First-principles data

2D PbGeS2 (SnS prototype), top Ge+S, bottom Pb+S (polar initial guess, then relaxed) was studied in r2SCAN+rVV10 (remark: not checked against measurements; another form is lower than the polar one), where its effective charge of a metal atom over its polar displacement equals 4.2 e.
Within PBEsol, an SnS-type monolayer of SnSiSe2 (Si and Se above, Sn and Se below) (relaxed from a polar start) (remark: not checked against measurements; another form is lower than the polar one) is found to have an effective charge of a metal atom over its polar displacement of 5.2 e.